Computed values

Within DFT-r2SCAN, monoclinic ordered Cs<sub>0.5</sub>K<sub>0.5</sub>Cl [No. 12] (remark: doubtful: it includes the strain energy of another functional's geometry) is found to have an energy relative to the composition-weighted average of KCl and CsCl in their Pm-3m forms of 38.40 meV per atom.